Calculated properties

crystal & symmetry & method & states at the Fermi level [per eV per atom] \\
\hline
Cr1 Nb1 Pd6 & #123 & DFT-r2SCAN & 0.41 \\
MoGaAl4 & Cmc21 & DFT-r2SCAN & 0.28 \\
Gd6Co2Ga & Immm & DFT-r2SCAN & 0.55 \\
Au4Sn2GeBi & I4/mmm & DFT-r2SCAN & 0.44 \\
As1 Cu1 In2 Se2 & #119 & r2SCAN+rVV10 & 0.004 \\
Cu1 Ti1 Zn2 & #216 & DFT-r2SCAN & 0.44 \\
SrCaSn2 & Pmc21 & DFT-r2SCAN & 0.38 \\
Sr2Ag6P5 & I4/mmm & DFT-r2SCAN & 0.19 \\